GGA-PBE gives YScN2 (100) (P4/nmm) (6.7 Å film) an electron affinity of 2.10 eV.

GGA-PBE predicts that AlGa2P3 (Cmc21) has a theoretical density of 3.442 g/cm3, an average distance from each atom to its closest neighbor of 2.379 angstrom, a unit-cell parameter a of 11.65 angstrom, a unit-cell parameter b of 6.723 angstrom, a lattice constant c of 6.391 angstrom and an avg. distance from Ga to its 4 NNs of 2.386 angstrom.